compound	space group	method	result
ilmenite NaBiO3	-	hybrid DFT (HSE06)	E_form -1.10 eV per atom
orthorhombic Ta2SiB2	No. 59	r²SCAN+rVV10	magnetic moment 0.00 μB/atom